DFT results

According to PBEsol, InAlAsSb (space group Pmm2) (uniaxial [010] strain of +2.4%) has an energy relative to the unstrained structure of 3.636 meV/atom and a uniaxial stress (tension positive) of 1.692 GPa.